Simulation summary

| Formula | Case | Method | Remark | Ru 3d5/2 binding energy shift relative to the substrate peak [eV] |
|---|---|---|---|---|
| bare, unpassivated (110) RuAl | surface Ru atom (bonded to H, 6 Al and 4 Ru; level with the adsorbate-free surface's top heavy atom; one of 2 alike) beside intact adsorbed HNEt2, adsorption density 1.00 nm⁻² | PBEsol ΔSCF on r²SCAN+rVV10 geometries | its lab check passed, but had no case like this | -0.10 |